We ran PET-OMat-S+D3(BJ) (machine-learned potential) on a zinc atom occupying an aluminum lattice site (site 2 of 2) in Ga$_3$Al$_2$P$_2$As$_3$ in No. 8 (1 out of 6) and found that its substitutional energy is 0.88 eV.
We ran r2SCAN on a sulfur atom occupying a tellurium lattice site (site 2 of 7) in Sn$_3$Ge$_5$SeTe$_7$ in No. 1 (1 out of 14) (remark: doubtful: it includes the strain energy of another functional's geometry) and found that its substitutional energy is -0.18 eV.
When an aluminum atom occupying a gallium lattice site in OsGa$_2$ in No. 70 (1 out of 24) is calculated with r2SCAN, the substitutional energy is -0.65 eV.
When a cadmium atom occupying a tin lattice site in Ga$_5$AlSn in No. 123 (1 out of 4) is calculated with PBEsol, the substitutional energy is 0.09 eV.
We ran HSE06 on Hf substituting for W in VWGeSi3 in Amm2 (1 in 6) and found that its substitutional energy is 0.50 eV.
We ran r2SCAN+rVV10 on a titanium atom occupying a vanadium lattice site in V$_2$W in No. 139 (1 out of 18) and found that its substitutional energy is 0.34 eV.
We ran MACE-MPA-0+D3(BJ) (machine-learned potential) on Pd substituting for Cu in stannite Cu2ZnGeSe4 in I-42m (1 in 8) and found that its substitutional energy is 0.49 eV.
When a zinc dopant on a copper site (Zn_Cu) in stannite-type Cu2HgSnTe4 (1 in every 8 substituted) is calculated with r2SCAN+rVV10, the substitutional energy is -0.20 eV.
When a titanium atom occupying a gallium lattice site in gallium sesquitelluride in No. 109 (1 out of 12) is calculated with HSE06 (remark: doubtful: it includes the strain energy of another functional's geometry), the substitutional energy is -0.43 eV.
When a hydrogen atom occupying an oxygen lattice site (site 3 of 3) in Sc$_3$NO$_3$ in No. 11 (1 out of 12) is calculated with LDA (remark: doubtful: it includes the strain energy of another functional's geometry), the substitutional energy is 5.38 eV.
When a silver atom occupying a germanium lattice site in thortveitite-type scandium digermanate in No. 12 (1 out of 6) is calculated with MS1 (remark: doubtful: it includes the strain energy of another functional's geometry), the substitutional energy is 7.10 eV.
We ran r2SCAN+rVV10+SOC on a cadmium atom occupying an indium lattice site (site 2 of 2) in In$_4$Al$_3$Sb$_7$ in No. 44 (1 out of 8) (remark: doubtful: it includes the strain energy of another functional's geometry) and found that its substitutional energy is 0.61 eV.
When a chlorine atom occupying a selenium lattice site in YAgSSe in No. 4 (1 out of 8) is calculated with vdW-DF2 (remark: doubtful: it includes the strain energy of another functional's geometry), the substitutional energy is -0.10 eV.
We ran BEEF-vdW on a hafnium atom occupying a titanium lattice site in ScTiNi in No. 189 (1 out of 9) (remark: doubtful: it includes the strain energy of another functional's geometry) and found that its substitutional energy is 0.09 eV.
We ran r2SCAN on a germanium atom occupying an indium lattice site (site 2 of 3) in In$_3$Ga$_5$N$_8$ in No. 8 (1 out of 6) and found that its substitutional energy is 0.67 eV.
When a gallium atom occupying an indium lattice site (next to 3 As and 1 Sb) in InAl$_2$As$_2$Sb in No. 6 (1 out of 4) is calculated with TPSS (remark: doubtful: it includes the strain energy of another functional's geometry), the substitutional energy is -0.27 eV.